DFT results

Compound, Symmetry, Case, Method, Result
Ru3AsP, P3m1, 3 + 3 superlattice, PET-OMAD-S (machine-learned potential), volume 14.3 Å³ per atom
Ca2MoWO8, P2/c, 2 + 2 superlattice, GGA-PBEsol, energy of formation -2.64 eV per atom